| crystal | space group | theory | total magnetic moment per atom [μ_B/atom] |
|---|---|---|---|
| BaZn2P2O8 | No. 148 | DFT (r2SCAN) | 0.00 |